First-principles data

SiO2 (amorphous), reaction Si-O + HBr → Si-Br + H-O of one molecule with one Si-O bond, for one 1.64 Å Si–O bond chosen for its low-energy transition state, attacked Si coordinated by 4 O, leaving O by 2 Si, Si–O–Si angle 128° by r²SCAN+rVV10 (remark: barely checked against measurements; a learned potential made the glass; probably about 0.2 eV too low, to judge by coupled cluster on molecules) -> energy of the activated complex relative to the free gas and the bare glass 0.57 eV, transition-state energy above the molecule's lowest state beside the bond 0.90 eV
amorphous Si3N4 with 4.3 NH2 and 4.3 NH per nm², reaction Mo(CO)6 → Mo(CO)5* + CO at a full inhibitor layer of acetic acid (bound by AcOH + NH2* → C2H3O2* + NH3; 4.3 per nm²), less one molecule per cell,, 1.16 nm² cell by optB88-vdW//r²SCAN+rVV10 (remark: not checked against measurements; its edge-sharing tetrahedra may be unusually reactive; one patch of a glass that a learned potential made; the slab has a lower form) -> transition-state energy referenced to the reactants at infinite separation 0.40 eV, activation energy E_a referenced to the adsorbed state 1.17 eV, TS energy on the inhibited surface relative to that on the uninhibited surface, each at its best site -0.02 eV, E(adsorbed products) − E(separated reactants) 0.05 eV, reaction energy to the fully separated products, referenced to the separated reactants 0.27 eV
clean Ru(0001), reaction Ta(NMe2)5 → Ta(NMe2)4* + NMe2* (Ta(NMe2)5 = pentakis(dimethylamido)tantalum) at a full inhibitor layer of butanethiol (bound by BuSH → C4H9S* + ½ H2; 5.7 per nm²), 1.57 nm² periodic slab model by optB88-vdW//r²SCAN+rVV10 (remark: not checked against measurements; a surface atom is drawn up, over an unknown barrier; the top may be a constrained point on the way into the layer) -> transition-state energy referenced to the reactants at infinite separation 5.87 eV, TS energy on the inhibited surface relative to that on the uninhibited surface, each at its best site 7.42 eV
clean W(110), reaction HfCl4 → HfCl3* + Cl* at a full inhibitor layer of ethanethiol (bound by EtSH → C2H5S* + ½ H2; 6.1 per nm²), less one molecule per cell,, 1.48 nm² periodic slab model by r²SCAN+rVV10 (remark: not checked against measurements; from a constrained structure, not a true saddle; the top may be a constrained point on the way into the layer) -> transition-state energy referenced to the reactants at infinite separation -0.26 eV, TS energy on the inhibited surface relative to that on the uninhibited surface, each at its best site 2.76 eV